Calculated properties

## sinoite (Si2N2O), -1.2% biaxial strain parallel to (010)
PBEsol results
static dielectric constant: 6
expt.: unstrained Si2N2O (Cmc21): static permittivity 4.8 (ceramic, at 10 GHz)

## LiCo3Al2O8 [R3m]
PBE+U results
formation energy: -2.2 eV/atom

## MoHf2C3 [P63mc], +1.5% uniaxial strain along [11-20]
PBEsol results
volume: 14 Å³/atom

## Sc5GaN6 [P2/m]
PBEsol results
volume: 11 Å³/atom

## InSbSeTe2 [R3m]
PBE+D3(BJ) results
density: 6.527 g/cm³
mean distance to the nearest neighbour: 2.931 Å
lattice constant a: 4.184 Å
lattice constant c: 28.73 Å
mean distance from the In site to its 6 nearest neighbours: 2.913 Å

## WMoSeS2Te, sheet
HSE06@PBE results
calculated band gap: 2.0 eV

## Ta3Se4 [C2/m]
PBE results
density of states within about 0.2 eV of the Fermi level: 0.488 states/eV per atom

## beta-Ga2O3 [C2/m]
PBE results
formation energy: -1.8 eV/atom
expt.: formation enthalpy -1080 kJ/mol